First-principles data

| compound | case | functional | remark | result |
|---|---|---|---|---|
| the reaction CH3C(O)NC* → CH3* + CNCO* on Co(0001) | - | RPBE//rev-vdW-DF2 | - | E_a from the adsorbed reactant 2.34 eV |
| dissociation of adsorbed CH3C(C)C(C)CH2 into adsorbed CH3C(C)C(C)CH and H on Ru(10-11) | - | r2SCAN+rVV10//rev-vdW-DF2 | the same calculation in rev-vdW-DF2 missed its lab check | E_a from the adsorbed reactant 0.69 eV |
| RhCl(CO)2* → RhCl(CO)* + CO* on Rh(111) precovered with 11.9 H atoms/nm² | 1.01 nm² cell | optB88-vdW//rev-vdW-DF2 | the same calculation in rev-vdW-DF2 missed its lab check on clean surfaces' barriers | E_a from the adsorbed reactant 0.19 eV; energy of the activated complex relative to the reactant in the gas phase -2.59 eV; change in apparent activation energy relative to the clean surface, both measured from the gas phase 0.67 eV |
| the reaction MoI* → Mo* + I* on Mo(110) precovered with 8.0 O per nm² | 1.12 nm² cell | rev-vdW-DF2 | this method missed its lab check on clean surfaces' barriers; the layer rearranges into a higher form than its reference, and a lower one may exist; the barrier may be too high, as the path starts above the reactants' lowest state | E_a from the adsorbed reactant 0.95 eV; E_TS − E(separately adsorbed products) 0.61 eV |
| the reaction CCCCC* → CCC* + C2* on Al/Ir-terminated IrAl(110) | - | RPBE//rev-vdW-DF2 | - | E_a from the adsorbed reactant 1.32 eV |
| elementary step cyclo[CH2CH2CH2CH2CH]* → cyclo[CH2CH2CH2CHCH]* + H* on the Ir(111) surface | - | r2SCAN+rVV10//rev-vdW-DF2 | the same calculation in rev-vdW-DF2 missed its lab check | E_a from the adsorbed reactant 0.27 eV |
| breakdown of CH3C(C)NCHCHN already adsorbed on Al/Ni-terminated NiAl(110) into CH3CC* and NCHCHN* | - | RPBE//rev-vdW-DF2 | - | E_a from the adsorbed reactant 1.03 eV |
| the reaction SiH3F* → SiH2F* + H* on Si-terminated C54-TiSi2(111) | - | optB88-vdW//rev-vdW-DF2 | the same calculation in rev-vdW-DF2 missed its lab check; DFT didn't follow the whole path; the saddle is mainly another motion than the bond's breaking | E_a from the adsorbed reactant 0.18 eV; energy of the activated complex relative to the reactant in the gas phase -0.20 eV |
| the reaction SiI3OH* → SiI2OH* + I* on Si-terminated hexagonal MoSi2(10-11) | - | r2SCAN+rVV10//rev-vdW-DF2 | the same calculation in rev-vdW-DF2 missed its lab check | E_a from the adsorbed reactant 0.71 eV; energy of the activated complex relative to the reactant in the gas phase -0.13 eV |
| SiI3N(C(CH3)(NCH3))(CH3)* → Me-amd* + SiI3* on Ni-terminated δ-Ni2Si(100) (b < a < c) | Me-amd: N,N'-dimethylacetamidinate | optB88-vdW//rev-vdW-DF2 | the same calculation in rev-vdW-DF2 missed its lab check; a lower, chelated state may have been missed; the path may rise further; only an estimate, as no saddle converged; further bonds break past the saddle | E_a from the adsorbed reactant 0.12 eV |
| SiHOC(CH3)(CHC(CH3)(O))(a) → SiOC(CH3)(CHC(CH3)(O))(a) + H(a) on CoSi2 (111) with Si termination | - | rev-vdW-DF2 | this method missed its lab check | E_a from the adsorbed reactant 1.04 eV |
| Ta(HF)(NH)F3* → Ta(NH)F3* + HF* on the N-terminated ε-TaN(10-11) surface | - | r2SCAN+rVV10//rev-vdW-DF2 | the same calculation in rev-vdW-DF2 missed its lab check; a reactant or product has no intact minimum | E_a from the adsorbed reactant 0.70 eV |
| *CH2CNCH2 → *CH2CNCH + *H on RuAl(100) (Al-terminated) | - | RPBE//rev-vdW-DF2 | the barrier may be too low, as DFT didn't follow the whole path | E_a from the adsorbed reactant 1.89 eV |
| dissociation of adsorbed CH2C(CH)OH into adsorbed CH2C(CH)O and H on Ni(111) | - | rev-vdW-DF2 | this method missed its lab check | E_a from the adsorbed reactant 0.96 eV |
| the reaction PF2* → PF* + F* on Si-terminated MnP-type RhSi(011) (axes b < a < c) | - | r2SCAN+rVV10//rev-vdW-DF2 | the same calculation in rev-vdW-DF2 missed its lab check | E_a from the adsorbed reactant 0.39 eV |